PBEsol predicts that a neutral Si vacancy (site 2 of 3) in Si6CGe5 (space group P1) (36-atom cell, from the pure elements) has a ΔE$_f$ of 2.4 eV.
PBEsol predicts that the neutral Cu vacancy (5-fold site) in Sr$_2$MgCu$_3$As$_4$ (space group P$\bar{4}$m2, #115) (40-atom supercell, elemental reference states) has a ΔE$_f$ of 0.4 eV.
optB88-vdW gives a neutral Ge vacancy (site 1 of 2) in SnGe2Te3 (space group P3m1) (24-atom cell, from the pure elements) (remark: doubtful: it includes the strain energy of another functional's geometry) a ΔE$_f$ of 0.4 eV.
PET-OMat-S (machine-learned potential) predicts that the neutral S vacancy (site 3 of 3) in Ba$_6$S$_5$Te (space group C2/m, #12) (36-atom supercell, elemental reference states) has a ΔE$_f$ of 4.3 eV.